First-principles data

- YMg₂Ag₂ intermetallic (No. 164): r2SCAN mean Bader basin volume (Y) 18.2 Å³, mean Bader basin volume (Mg) 9.4 Å³, mean Bader basin volume (Ag) 39.4 Å³
- KNaCuP2O7 (P21/c): r2SCAN+U mean Bader basin volume (K) 19.7 Å³, mean Bader basin volume (Na) 8.6 Å³, mean Bader basin volume (Cu) 11.0 Å³, mean Bader basin volume (P) 2.9 Å³, mean Bader basin volume (O) 16.8 Å³
- Y₂Ni₃Cu₄ intermetallic (No. 69): r2SCAN mean Bader basin volume (Y) 14.2 Å³, mean Bader basin volume (Ni) 13.6 Å³, mean Bader basin volume (Cu) 15.2 Å³
- strontium rhodium plutonium oxide (Sr₂RhPuO₆) (No. 14): r2SCAN+U mean Bader basin volume (Sr) 16.2 Å³, mean Bader basin volume (Rh) 11.7 Å³, mean Bader basin volume (Pu) 14.4 Å³, mean Bader basin volume (O) 12.9 Å³
- Sc₈Ga₂Sn intermetallic (No. 12): r2SCAN mean Bader basin volume (Sc) 16.6 Å³, mean Bader basin volume (Ga) 33.6 Å³, mean Bader basin volume (Sn) 41.1 Å³
- calcium ytterbium silver silicide (CaYbAgSi₃) (No. 69): r2SCAN mean Bader basin volume (Ca) 13.9 Å³, mean Bader basin volume (Yb) 16.7 Å³, mean Bader basin volume (Ag) 24.7 Å³, mean Bader basin volume (Si) 23.0 Å³
- calcium zinc oxide (CaZnO₂) (No. 152): r2SCAN mean Bader basin volume (Ca) 12.6 Å³, mean Bader basin volume (Zn) 11.1 Å³, mean Bader basin volume (O) 15.6 Å³
- KAuF4 (I4/mcm): r2SCAN mean Bader basin volume (K) 18.7 Å³, mean Bader basin volume (Au) 18.2 Å³, mean Bader basin volume (F) 15.7 Å³